DFT results

LaNiO6At (space group P312), neutral At interstitial, 27-atom cell, from the pure elements
functional: GGA-PBEsol
ΔEf: 4.1 eV